{"compound": "Fe₂NiTe₂", "system": "Co replacing Fe (CoFe) in a sheet, 1 in 8", "method": "r²SCAN", "density of states within about 0.4 eV of the Fermi level [states/eV per atom]": 0.598, "spin polarisation near the Fermi level [%]": -18.80, "net spin moment of the cell [μB]": 26.97, "largest spin moment on one atom [μB]": 3.168}
{"compound": "Ni₃InSnS₂", "space_group": "R3̄m", "system": "Ge replacing In (GeIn), 1 in 4", "method": "GGA-PBEsol", "density of states within about 0.4 eV of the Fermi level [states/eV per atom]": 0.515}
{"compound": "Pd2SeS3", "space_group": "P21", "system": "Bi substituting for Se, 1 in 4", "method": "HSE", "density of states within about 0.4 eV of the Fermi level [states/eV per atom]": 0.150}
{"compound": "YAuBi₂", "space_group": "P4/mmm", "system": "neutral antisite Au on the Bi sublattice (AuBi), 32-atom cell", "method": "HSE", "density of states within about 0.4 eV of the Fermi level [states/eV per atom]": 0.376}
{"compound": "U₃Fe₂PtGa₃", "space_group": "P6̄", "method": "PBEsol+SOC", "density of states within about 0.4 eV of the Fermi level [states/eV per atom]": 1.679, "largest spin moment on one atom [μB]": 0.911, "largest orbital moment on one atom, in size [μB]": 0.894, "energy of mixing from UPtGa and UFeGa in the P-62m structure [meV/atom]": 6.720}
{"compound": "Zr2PdSi2", "space_group": "P4/mbm", "system": "neutral Si interstitial, 40-atom cell", "method": "optB88-vdW", "density of states within about 0.4 eV of the Fermi level [states/eV per atom]": 0.378}
{"compound": "D022 TaAl₃", "system": "Sn replacing Ta (SnTa), 1 in 9", "method": "vdW-DF3-opt1", "density of states within about 0.4 eV of the Fermi level [states/eV per atom]": 0.305}
{"compound": "Rh₄Co", "space_group": "C2/m", "method": "LDA", "density of states within about 0.4 eV of the Fermi level [states/eV per atom]": 1.368, "spin polarisation near the Fermi level [%]": -5.06, "largest spin moment on one atom [μB]": 1.552}
{"compound": "SrAg₆Zn₆", "space_group": "C2/m", "method": "GAM", "density of states within about 0.4 eV of the Fermi level [states/eV per atom]": 0.333}
{"compound": "TaV₂Ga", "space_group": "P4/mmm", "method": "r²SCAN", "density of states within about 0.4 eV of the Fermi level [states/eV per atom]": 0.794}
{"compound": "Cu7P", "space_group": "Fm-3m", "method": "GGA-PBEsol", "density of states within about 0.4 eV of the Fermi level [states/eV per atom]": 0.289}
{"compound": "HfSi₂", "space_group": "C2/c", "method": "LDA", "density of states within about 0.4 eV of the Fermi level [states/eV per atom]": 0.266}